First-principles data

Compound; Theory; Remark; Result
Cmcm NiB(110) on R-3c AlF3(11-20); r2SCAN+rVV10; this method failed a lab check: work of separation; interface separation energy 0.453 J m⁻²
KNbO3(010) (Amm2) with a CaHBr(001) (P4/nmm) overlayer, fit 3; r2SCAN+rVV10; -; "interface separation energy 0.404 J m⁻²; shortest interatomic distance across the interface 2.30 Å; dipole-induced potential shift at the interface 0.460 eV"
Sb(0001) (R-3m) with an Y5Ge3(0001) (P6_3/mcm) overlayer; r2SCAN+rVV10; -; "interface separation energy 1.77 J m⁻²; shortest interatomic distance across the interface 2.88 Å; Φ(Y5Ge3) − Φ(Sb) -1.87 eV"
W(110) (Im-3m) with a CuAl2(110) (I4/mcm) overlayer; r2SCAN+rVV10; -; "interface separation energy 4.17 J m⁻²; shortest interatomic distance across the interface 2.61 Å; Φ(CuAl2) − Φ(W) -0.520 eV"
K2SO4(100) (Pnma) with a ZnCr2O4(111) (Fd-3m) overlayer; r2SCAN+rVV10; -; "interface separation energy 1.07 J m⁻²; shortest interatomic distance across the interface 2.09 Å; dipole-induced potential shift at the interface 2.18 eV"
K3Sb(0001) (P6_3/mmc) with a TiSi2(010) (Cmcm) overlayer; r2SCAN+rVV10; this method failed a lab check: work of separation; interface separation energy 0.718 J m⁻²
Bi2TeO6(010) (Cmce) with a SrO2(001) (I4/mmm) overlayer; r2SCAN+rVV10; -; "interface separation energy 0.721 J m⁻²; shortest interatomic distance across the interface 2.49 Å; dipole-induced potential shift at the interface -0.421 eV"
AlSb(110) (F-43m) with a CsGeI3(11-20) (R3m) overlayer; r2SCAN+rVV10; -; "interface separation energy 0.513 J m⁻²; shortest interatomic distance across the interface 2.60 Å; dipole-induced potential shift at the interface -0.915 eV"
ZnO(10-10) (P6_3mc) with a ZrO2(100) (Pca2_1) overlayer, fit 2; r2SCAN+rVV10; -; "interface separation energy 1.70 J m⁻²; shortest interatomic distance across the interface 1.96 Å; dipole-induced potential shift at the interface 0.330 eV"
CuAu3(100) (Pm-3m) with a TiAlN2(001) (P4/mmm) [rock salt (100)] overlayer; r2SCAN+rVV10; -; "interface separation energy 2.84 J m⁻²; shortest interatomic distance across the interface 2.37 Å; Φ(TiAlN2) − Φ(CuAu3) -2.90 eV"
InSe(0001) (R3m) with a Ba2OTe(001) (P4/nmm) overlayer; r2SCAN+rVV10; -; "interface separation energy 0.308 J m⁻²; shortest interatomic distance across the interface 3.64 Å; dipole-induced potential shift at the interface -0.475 eV"
Fm-3m NiSi2(110) on F-43m GaN(110); r2SCAN+rVV10; this method failed a lab check: work of separation; interface separation energy 2.00 J m⁻²